β-Ga2O3 (C2/m), Pb on Ga's site, charge 0, spin 1/2, on the Ga site with 6 O at a mean 2.00 Å, about Cs symmetry, nucleus: Pb with 6 O at 2.19 to 2.35 Å, part of the defect and with the most spin; r²SCAN on HSE06 geometries (remark: this charge is never the stable one; the isotropic part lacks core polarization); isotropic hyperfine splitting constant of ²⁰⁷Pb 38112 MHz; anisotropic ²⁰⁷Pb hyperfine constant b (A∥ = a + 2b) -8.32 MHz